Simulation summary

formula, symmetry, system, theory, remark, result
SiC, F-43m, "V_Si at the Si core of the 90° Shockley partial dislocation, Burgers vector 1/6⟨112⟩, line along ⟨110⟩, glide plane (111), core structure: glide set, with the double-period reconstruction, one defect per 12.3 Å of line", DFT (r2SCAN), not checked against measurements; a neighbour fills the vacancy at the core or in the bulk, "charge transition level ε(+2/+1) at the dislocation core, relative to the bulk VBM 0.79 eV; charge transition level ε(+1/0) at the dislocation core, relative to the bulk VBM 1.23 eV"
unpassivated (0001) face of hexagonal La2O3, -, "ordered monolayer of C6H6O (R-OH → RO* + H*, R = phenyl, H* on a surface anion), 3.74 molecules per nm², 2 per cell", optB88-vdW on rev-vdW-DF2 geometries, not checked against measurements; includes a rearrangement of the surface, monolayer formation energy per molecule from the uncoated substrate and the vapor (negative values favorable) -1.98 eV
reaction Ni(CH2CHCH2)2* → Ni(CH2CHCH2)* + CH2CHCH2* on Ni-terminated δ-Ni2Si(100) (axes b < a < c) precovered with 6.7 CH3 per nm², -, 1.05 nm² cell, r2SCAN+rVV10//rev-vdW-DF2, "the same calculation in rev-vdW-DF2 missed its lab check on clean surfaces' barriers; the layer rearranges into a higher form than its reference, and a lower one may exist; DFT didn't follow the whole path; it binds differently on the clean surface", ΔETS relative to the clean surface (gas-phase reference for both) 3.92 eV
ordered Hf0.5Zr0.5O2, Pc, "Sc–Sc complex (Sc_Hf–Sc_Hf), polar orthorhombic phase, Hf and Zr in alternate (001) planes, charge -1, spin 1/2, about C1 symmetry, nucleus: O with 1 Sc at 2.06 Å, 1 Zr at 2.11 Å and 1 Hf at 2.16 Å, 2.63 Å from the atom with the most spin", PBEsol on HSE06 geometries, this charge is never the stable one, ¹⁷O isotropic hyperfine coupling constant -9.98 MHz; anisotropic part b of the ¹⁷O hyperfine interaction (A∥ = a_iso + 2b) -19.0 MHz; ¹⁷O CQ 1.69 MHz; spin density integrated over the atom's Voronoi cell 0.123 electrons
Al diffusion along the Σ5 (001) twist grain boundary in bcc Mo, -, -, DFT (PBEsol), the same calculation in r2SCAN missed its lab check, segregation energy referenced to the solute's lowest-energy site in bulk Mo (negative values favor segregation) -0.21 eV
clean rhenium (0001) surface, -, "reaction SiH2Cl2 → SiH2Cl* + Cl* (dissociative adsorption), 1.05 nm² cell", RPBE//r2SCAN+rVV10, r2SCAN+rVV10 missed its lab check on barriers; a lower path may exist, ΔE‡ (from the adsorbed state) 0.36 eV; apparent activation energy (TS relative to the separated reactants) -1.20 eV; reverse activation barrier Ea(rev) 0.81 eV
adsorbate-free Al(111) surface, -, "ordered monolayer of the thiol C11H24OS (R-SH → RS* + ½ H2, R = 11-hydroxyundecyl), 4.84 molecules per nm², 1 per cell", rev-vdW-DF2, this kind of calculation missed its lab check; such tilts were far too large, chain tilt with respect to the substrate normal 35 deg
amorphous indium gallium zinc oxide with an atomic ratio of In:Ga:Zn = 1:3:2, -, "O atom (bonded to 2 Ga and 1 Zn; 3.65 Å from the defect) at an O vacancy (charge +2; the missing O was bonded to 2 In and 1 Ga; nearest metals In at 2.2 Å, Ga at 2.8 Å, In at 3.0 Å, Zn at 3.2 Å and Ga at 3.3 Å)", LAK on r2SCAN geometries, such values missed their lab check; a learned potential made the glass, oxygen-17 quadrupolar coupling C_Q 5.16 MHz
the reaction Ir(cod)(Cp)* → Ir(cyclo[CCH2CH2CHCHCH2CH2CH])(Cp)* + H* on Ir(211), -, "cod: 1,5-cyclooctadiene", RPBE//rev-vdW-DF2, "an adsorbate's ring lies on the surface, and has nearly left its metal; the barrier may be far too high, as the path may not begin at the reactant's lowest pose", energy barrier for the surface reaction from the adsorbed initial state 1.14 eV
reaction of In(CH3)(NH2)2 with NH3 to form In(NH2)3 and CH4 in the gas phase, -, -, CCSD(T)//ωB97X-D3(BJ), -, heat of reaction ΔH at 298 K -23.2 kJ mol⁻¹
the aqueous oxidation of the Si-H bond of SiH(CH3)2-H (a cluster model of hydrogen-rich SiC or SiCO) by HO2⁻, -, "3 further explicit waters, etchant at 1 mol/L, one-step oxidation", ωB97M-V/C-PCM//B3LYP-D4, this method missed its lab check; the change with temperature is unreliable, lg(k/s⁻¹) per bond from Eyring theory at 80 °C and c(etchant) = 1 mol/L -0.8
reaction AlH2(dmap)* → AlH(dmap)* + H* on Al/Cu-terminated η2-CuAl(001) (axes b < c < a), -, dmap: 1-dimethylamino-2-propoxide, harmonic transition-state theory on RPBE//rev-vdW-DF2, -, log10 kf(200 °C) in s⁻¹ 6.1; log10 kf(300 °C) in s⁻¹ 7.4; log10 kf(400 °C) in s⁻¹ 8.4; log10 of the backward rate constant in site⁻¹ s⁻¹ at 300 °C and unit coverages 8.8; log10 of the reactive sticking coefficient at 300 °C -0.2
extra Rh in BPSG doped at 3 B and 2 P per 14 Si, -, "charge 0, mean over cells", DFT (r2SCAN), the glass is a bond-switching model, Bader charge of rhodium (Rh) at the beginning of the diffusion hop 0.31 e; net spin moment at the start of migration 1 μB; minimum Rh–neighbour separation at the beginning of the migration path 1.95 Å; network deformation energy of the glass in the initial configuration of the diffusion hop 5.21 eV
"a 4-atom Cu cluster on Si(100)-(2×1), with one Cl on each dimer atom", -, "lowest form found, unreacted with the surface", HSE06+D3(BJ)//r2SCAN+rVV10, the same calculation in r2SCAN+rVV10 missed its lab check; an atom lies within the surface; includes the cost of raising sunken adatoms to the surface; rests on an intact structure that is metastable against reacting with the surface, Eb/n relative to isolated adatoms (positive = attractive) 0.52 eV
two CdI2-type CaCl2 monolayers stacked antiparallel in AbC AcB stacking, -, "sites lettered from the bottom, anions in capitals", rev-vdW-DF2, not checked against measurements, VB edge position relative to E_vac on the upper side -8.199 eV; conduction band minimum relative to the top vacuum level -2.753 eV
CoH* → Co* + H* on CoSi2(110) (Co/Si termination), -, -, r2SCAN+rVV10//rev-vdW-DF2, the same calculation in rev-vdW-DF2 missed its lab check, energy barrier for the surface reaction from the adsorbed initial state 0.32 eV